Computed values

We ran scalar-relativistic r²SCAN on an isolated neutral I–Lu atom pair (unrestricted formalism, lowest electronic state obtained) and found that its expectation value of the total spin-squared operator S² at r = 0.4 Å is 1.00, its expectation value of the total spin-squared operator S² at r = 0.45 Å is 2.00, its expectation value of the total spin-squared operator S² at r = 0.5 Å is 0.00, its expectation value of the total spin-squared operator S² at r = 0.6 Å is 0.00, its expectation value of the total spin-squared operator S² at r = 0.7 Å is 0.00 and its expectation value of the total spin-squared operator S² at r = 0.8 Å is 0.00.
We ran r²SCAN ΔSCF on r²SCAN+rVV10 geometries on a surface Hf atom (bonded to 6 O and H, and to C of the adsorbate; 1.5 Å below the adsorbate-free surface's top heavy atom) beside intact adsorbed Hf(NEtMe)4 on bare monoclinic HfO2(-111) (coverage 0.76 per nm²) (remark: its lab check passed, but had no case like this; less sure for a transition metal in a compound) and found that its Hf 4f7/2 core-level shift with respect to the substrate line is -0.03 eV, its initial-state contribution to the Hf 4f7/2 core-level shift relative to the substrate peak is 0.00 eV and its final-state relaxation term in BE(Hf 4f7/2) − BE(substrate Hf 4f7/2) is -0.03 eV.
When an O atom (bonded to 2 In and 1 Ga at 1.84 to 2.20 Å) in a-In-Ga-O (cation ratio In:Ga = 1:1) (defect-free, melt-quenched sample 3) is calculated with r2SCAN meta-GGA (remark: such values missed their lab check; a learned potential made the glass), the ¹⁷O quadrupolar coupling constant C_Q is 4.87 MHz and the EFG asymmetry parameter η is 0.32.
When the aqueous conversion of [Y(C2H4NO2)(H2O)6]²⁺ (square antiprismatic, singlet, ligand bound by 1 amine N and 1 carboxyl O) to [Y(C2H5NO2)(OH)(H2O)6]²⁺ (square antiprismatic, singlet, ligand bound by 1 carboxyl O, protonated at amine N) (balanced by liquid water; ligand, in any protonation state: glycinate) is calculated with ωB97M-V/SMD//B3LYP-D4 with 12 explicit outer waters and a learned potential's vibrations (remark: not checked against measurements; unsure by about 10 kJ/mol), the Gibbs energy change under standard-state conditions at 25 °C is 25.0 kJ mol⁻¹.
We ran r²SCAN-D4//ωB97X-D3(BJ) on the gas-phase dissociative ionization e⁻ + BH(NHMe)2 → B(NHMe)2⁺ + H + 2 e⁻ (remark: not checked against measurements) and found that its thermodynamic energy threshold E_thr at 0 K is 9.87 eV.
We ran harmonic transition-state theory on r²SCAN+rVV10//rev-vdW-DF2 on scission of surface-bound RuO(C6H6) into surface-bound RuO and C6H6 on Ru(10-15) (remark: the same calculation in rev-vdW-DF2 missed its lab check on barriers; a bond is so stretched that an adsorbate may be little more than its pieces) and found that its log10 k_fwd (s⁻¹) at 200 °C is 9.7, its log10 k_fwd (s⁻¹) at 300 °C is 10.3 and its log10 k_fwd (s⁻¹) at 400 °C is 10.8.
We ran r²SCAN+rVV10 on SO2 adsorbed on bare Rh(111) (coverage 1.01 per nm², intact) (remark: this method missed its lab check) and found that its adsorption energy (negative if bound) is -2.31 eV.
We ran r²SCAN ΔSCF on the Cl_C–O_i complex in 4H-SiC (P6_3mc, hexagonal) (4H polytype, charge +1, on the C site with 4 Si at 1.89 Å, atom: Cl with 2 Si at 2.04 to 2.10 Å and 1 O at 2.23 Å, part of the defect) (remark: such values missed their lab check, which had only other elements) and found that its Cl 2p XPS chemical shift vs. Cl on the C site (q = +3) is -2.60 eV, its initial-state component of the Cl 2p XPS chemical shift, referenced to chlorine substituting for carbon in the +3 charge state is -2.86 eV and its final-state relaxation contribution to the Cl 2p BE shift (reference: Cl on the C sublattice at charge +3) is 0.26 eV.